With GGA-PBE, we obtain for a neutral missing Co atom in O3-sodium cobalt oxide (28-atom cell) a mean outward shift of the defect site's first shell of neighbours of 0.218 Å and a largest shift of a host atom of 0.234 Å.
With r²SCAN+D3(BJ), we obtain for a neutral Se vacancy in ZrSnS3Se (space group P3m1) (24-atom cell) a mean outward shift of the defect site's first shell of neighbours of -0.002 Å and a largest shift of a host atom of 0.645 Å.
Calculations on a neutral missing Ag atom in sodium silver copper oxide Na2AgCuO4 (space group Pm) (under +0.5% of biaxial strain in the (100) plane (on the ordered crystal's own axes), 32-atom cell) with GGA-PBE yield a mean outward shift of the defect site's first shell of neighbours of 0.044 Å and a largest shift of a host atom of 0.319 Å.
Calculations on a neutral missing N atom (next to 6 Hf) in hafnium titanium nitride Hf4TiN5 (space group C2/m) (30-atom cell) with GGA-PBEsol yield a mean outward shift of the defect site's first shell of neighbours of 0.035 Å and a largest shift of a host atom of 0.042 Å.